## octafluorocyclobutane adsorbed on bare NiAl(110), coverage 1.08 per nm², intact
r2SCAN+rVV10 results
remark: this method missed its lab check
energy of adsorption, negative when adsorption is favorable: -0.32 eV

## WF6 on aminated monoclinic HfO2(001) bearing 3.8 nm⁻² bridging NH2 and 3.8 nm⁻² bridging OH, non-dissociative adsorption, θ = 0.95 nm⁻²
HSE06-D3//r2SCAN+rVV10 results
remark: not checked against measurements; the surface is metastable, as it has a lower form; at best metastable, as a reacted form is lower in r2SCAN+rVV10
energy of adsorption, negative when adsorption is favorable: -1.29 eV

## Hf(OMe)4 adsorbed on Ru(0001), with a quarter layer of O in hcp hollows (2×2), non-dissociative adsorption, θ = 0.99 nm⁻²
rev-vdW-DF2 results
remark: not checked against measurements; counts from the monomer, though the vapour can be largely dimers
energy of adsorption, negative when adsorption is favorable: -2.41 eV

## acetylacetone (enol) adsorbed on amorphous SiO2 with 2.1 OSiMe3 and 2.1 OH per nm², non-dissociative adsorption, θ = 0.69 nm⁻²
rev-vdW-DF2//r2SCAN+rVV10 results
remark: not checked against measurements; one small patch, and a learned potential made the glass; the surface is metastable, as it has a lower form; at best metastable, as a reacted form is lower in r2SCAN+rVV10
energy of adsorption, negative when adsorption is favorable: -0.66 eV

## PCl3/α-Al2O3(0001) adsorption system, fluorinated surface with 15.3 bridging fluorine atoms/nm², non-dissociative adsorption, θ = 0.73 nm⁻²
rev-vdW-DF2//r2SCAN+rVV10 results
remark: not checked against measurements
energy of adsorption, negative when adsorption is favorable: -0.27 eV

## NO on clean Si0.5Ge0.5(100)-p(2×2) with buckled dimers, non-dissociative adsorption, θ = 0.82 nm⁻²
r2SCAN+rVV10 results
remark: this method missed its lab check; one random arrangement of the alloy; at best metastable, as a reacted form is lower in r2SCAN+rVV10; a bond of the surface opens
energy of adsorption, negative when adsorption is favorable: -1.55 eV

## SiMe3(NMe2) adsorbed on chlorinated rutile TiO2(110), with 2.6 terminal Cl and 2.6 bridging Cl per nm², non-dissociative adsorption, θ = 0.87 nm⁻²
r2SCAN+rVV10 results
remark: not checked against measurements; the gap nearly closes, so it's sensitive to the cell and method; depends on the slab's thickness
energy of adsorption, negative when adsorption is favorable: -0.87 eV

## CH3C(NH)NH2 on Al/Co-terminated CoAl(110)
r2SCAN+rVV10//rev-vdW-DF2 results
remark: the same calculation in rev-vdW-DF2 missed its lab check; the slab's lower magnetic state isn't used
E_ad (negative = bound): -2.14 eV
ΔE_form with CH4, NH3 and H2 gases as the energy reference: 1.04 eV

## Cl-precovered Rh(111) (6.0 Cl per nm²) with adsorbed HCl, cell cross-section 1.01 nm^2
rev-vdW-DF2 results
remark: this method missed its lab check on clean surfaces
E_ad (negative = bound): -0.47 eV
adsorption energy relative to that on the clean surface (positive = destabilized): -0.14 eV

## N2O adsorbed at the hydroxylated (111) facet of bixbyite-structured Y2O3 bearing 3.1 bridging OH groups per nm², non-dissociative adsorption, θ = 0.52 nm⁻²
rev-vdW-DF2//r2SCAN+rVV10 results
remark: not checked against measurements
energy of adsorption, negative when adsorption is favorable: -0.27 eV

## C2H6* on Pt(111)
rev-vdW-DF2 results
remark: this method missed its lab check
E_ad (negative = bound): -0.29 eV
formation energy relative to CH4(g) and H2(g): 0.42 eV

## SiCl3N(CH3)2 on Ni-terminated δ-Ni2Si(100), indexed with b < a < c
optB88-vdW//rev-vdW-DF2 results
remark: the same calculation in rev-vdW-DF2 missed its lab check
E_ad (negative = bound): -1.50 eV
formation energy against CH4(g), NH3(g), SiH4(g), HCl(g) and H2(g): -2.72 eV

## H2S adsorbed on GaN(0001), with H on three in four of the top Ga atoms, coverage 0.95 per nm², intact
ωB97M-V//r2SCAN+rVV10 results
remark: not checked against measurements; the slab has an unscreened polarization field
energy of adsorption, negative when adsorption is favorable: -1.24 eV

## O2 on the (111) surface of iridium precovered with 2.9 PF3 species per nm², cell cross-section 1.03 nm^2
rev-vdW-DF2 results
remark: this method missed its lab check on clean surfaces
E_ad (negative = bound): -1.55 eV
adsorption energy relative to that on the clean surface (positive = destabilized): 0.04 eV

## AlMe3 adsorbed on β-Si3N4(0001) with 6.0 NH2 and 6.0 NH per nm², non-dissociative adsorption, θ = 0.67 nm⁻²
r2SCAN+rVV10 results
remark: not checked against measurements; counts from the monomer, though the vapour can be largely dimers
energy of adsorption, negative when adsorption is favorable: -1.48 eV

## CHF3 adsorbed on amorphous InGaZnO4 with 6.9 OH per nm², coverage 0.86 per nm², intact
RPBE-D3//r2SCAN+rVV10 results
remark: not checked against measurements; one small patch, and a learned potential made the glass; the surface is metastable, as it has a lower form
energy of adsorption, negative when adsorption is favorable: -0.39 eV

## SiF4 adsorbed on hydroxylated m-ZrO2(-111), 4.5 bridging OH nm⁻², non-dissociative adsorption, θ = 0.75 nm⁻²
rev-vdW-DF2//r2SCAN+rVV10 results
remark: not checked against measurements; a bond of the surface opens
energy of adsorption, negative when adsorption is favorable: -2.03 eV

## MoF6 on the (110) surface of molybdenum precovered with 5.3 NH species per nm², cell cross-section 1.12 nm^2
RPBE//rev-vdW-DF2 results
remark: the same calculation in rev-vdW-DF2 missed its lab check on clean surfaces; the layer rearranges into a higher form than its reference, and a lower one may exist
E_ad (negative = bound): -1.60 eV
adsorption energy relative to that on the clean surface (positive = destabilized): -0.14 eV

## H2/RuAl(110), clean surface, non-dissociative adsorption, θ = 1.00 nm⁻²
vdW-DF2 results
remark: the same calculation in r2SCAN+rVV10 missed its lab check; partly dissociated, with a bond stretched by over 18%
energy of adsorption, negative when adsorption is favorable: -0.35 eV

## SiCl2 adsorbed on RhSi(011) (MnP type, b < a < c setting) with Si termination
RPBE//rev-vdW-DF2 results
remark: the same calculation in rev-vdW-DF2 missed its lab check
E_ad (negative = bound): -1.89 eV
ΔE_form with HCl, SiH4 and H2 gases as the energy reference: -1.98 eV

## Si(OEt)4 adsorbed on Si(111), with one H on each top Si atom, non-dissociative adsorption, θ = 0.87 nm⁻²
RPBE-D3//r2SCAN+rVV10 results
remark: not checked against measurements
energy of adsorption, negative when adsorption is favorable: -0.58 eV

## CH3CN* on Cu(111)
optB88-vdW//rev-vdW-DF2 results
remark: the same calculation in rev-vdW-DF2 missed its lab check
E_ad (negative = bound): -0.50 eV
ΔE_form with CH4, NH3 and H2 gases as the energy reference: 2.80 eV

## EtOH adsorbed on fluorinated bixbyite In2O3(111), with 3.4 bridging F per nm², non-dissociative adsorption, θ = 0.56 nm⁻²
ωB97M-V//r2SCAN+rVV10 results
remark: not checked against measurements
energy of adsorption, negative when adsorption is favorable: -1.40 eV

## AlH3(NMe3) adsorbed on bare NiSi(010), in the setting Pnma, whose b is the shortest axis, non-dissociative adsorption, θ = 0.89 nm⁻²
rev-vdW-DF2 results
remark: not checked against measurements; may include a relaxation of the slab itself; the thin slab distorts; the surface is metastable, as it has a lower form; at best metastable, as a reacted form is lower in r2SCAN+rVV10
energy of adsorption, negative when adsorption is favorable: -2.11 eV